## Mo growth on Mo(110) by thermal ALD with (EtCp)2MoH2 as the precursor followed by H₂ as the co-reactant, doses: 10 Pa for 2 s then 100 Pa for 10 s, with 5 s purges
a mean-field microkinetic model on RPBE//rev-vdW-DF2 (worse than guessing on published processes) results
remark: this model missed its lab check; the precursor already loosens a ligand as it lands; the model has no sink for the precursor's carbon, so any that stays limits growth; no growth of Mo, with solid Mo2C favoured; that may be false, as this functional puts deposition too far uphill; not yet steady; deposition starts late, within 200 more cycles
net Mo atom uptake per ALD cycle at 100 °C: 0.15 atoms/nm²